BaGaAlSe4 [P4/nbm], at 600 K / r2SCAN+rVV10 / κ_L along a in a single 100 nm grain: 0.76 W/(m·K) / lattice thermal conductivity along the b axis within a single 100 nm grain: 0.76 W/(m·K) / single-grain lattice thermal conductivity κ_l (c axis, 100 nm grain): 1.8 W/(m·K)